Cl on C's site next to vanadium (V, which isn't a vacancy) on Si's site in 4H-SiC (space group P63mc) (4H polytype, charge +1, spin 3/2, on the quasi-cubic site of C and the quasi-cubic site of Si, about Cs symmetry, nucleus: C with 4 Si at 1.86 to 1.89 Å, 6.65 Å from the atom with the most spin, mean of 2 alike) was studied in HSE06, where its ¹³C hyperfine tensor eigenvalue with the smallest absolute value equals 11.5 MHz, its ¹³C hyperfine principal value A_2 (intermediate in magnitude) equals 11.6 MHz, its principal ¹³C hyperfine coupling constant of largest magnitude equals 12.9 MHz and its core contribution to A_iso(¹³C) equals -0.10 MHz.
Substitutional Pt in diamond (C) (charge -1, spin 3/2, about Td symmetry, nucleus: C with 4 C at 1.49 to 1.56 Å, 2.59 Å from the atom with the most spin, mean of 12 alike) was studied in HSE06, where its ¹³C hyperfine tensor eigenvalue with the smallest absolute value equals -0.78 MHz, its ¹³C hyperfine principal value A_2 (intermediate in magnitude) equals -1.78 MHz, its principal ¹³C hyperfine coupling constant of largest magnitude equals -2.55 MHz and its core contribution to A_iso(¹³C) equals 0.60 MHz.